Simulation summary

Crystal	Case	Method	Remark	Magnetic moment within the departing fragment's atomic spheres (at 131.86 fs) [μB]	Magnetic moment within the departing fragment's atomic spheres (at 165.13 fs) [μB]	Magnetic moment within the departing fragment's atomic spheres (at 204.48 fs) [μB]	Magnetic moment within the departing fragment's atomic spheres (at 243.48 fs) [μB]	Magnetic moment within the departing fragment's atomic spheres (at 282.48 fs) [μB]	Magnetic moment within the departing fragment's atomic spheres (at 321.48 fs) [μB]
monoclinic HfO₂ (-111) slab, initially bare and then modified by exchanging O for 2 Cl (5.3 per nm²)	recoil ejection of HfCl2 from the surface, kick along the outward normal to the group HfCl2 as a whole with ligands that it shared with its neighbours, which has 4 Hf-O and 2 Cl-Hf bonds to the surface and whose Hf lies 5.73 Å below the highest atom, 1.31 nm² cell at 0 K, one trajectory after a recoil of 19.99 eV, the departing fragment being the kicked atoms with any ligands that hung on them, less any that have broken away	r2SCAN molecular dynamics	may be off, as the trajectory didn't conserve energy well	0.00	0.00	0.00	0.00	0.00	0.00